Simulation summary

With DFT-HSE06, we obtain for wurtzite Al0.83Sc0.17N with Lu on 8.33% of the cation sites (stress-free, one quasi-random Al36Sc8Lu4N48 cell) a static k value perpendicular to the c-axis at fixed strain of 8.88 and a static relative permittivity ε_r along c at constant strain of 11.76. With DFT-HSE06, we obtain for B-doped wurtzite Al₀.₇₅Sc₀.₂₅N with B on 8.33% of cation sites (zero stress, one Al₃₂Sc₁₂B₄N₄₈ special quasirandom structure (SQS)) a static k value perpendicular to the c-axis at fixed strain of 9.51 and a static relative permittivity ε_r along c at constant strain of 11.99.